Simulation summary

Q: What does r²SCAN give for a (100) film of WRh2Cu (about 8 Å thick ({110} on the underlying tetragonal axes))?
A: The density of states within about 0.2 eV of the Fermi energy is 0.981 states/eV per atom.

Q: What does r²SCAN give for v_W⁰ in Ni4 Pd1 W1 in #216 (supercell size: 24 atoms)?
A: The density of states within about 0.4 eV of the Fermi energy is 0.979 states/eV per atom.